When Ba in Cu at 550 K is calculated with r2SCAN, the free energy change per solute atom on segregation from the bulk to grain boundaries is -2.27 eV, the grain boundary segregation energy for the lowest-energy site is -2.83 eV and the solute misfit volume is 25.4 Å^3.